According to r²SCAN on PBEsol geometries, random vacancies on the Co sublattice of cubic cobalt aluminide (CoAl) (Pm$\bar{3}$m) (24% of Co sites, equivalent to 11.8 per 100 total lattice sites) has a Fermi-level DOS per atom of 0.37 states/(eV atom).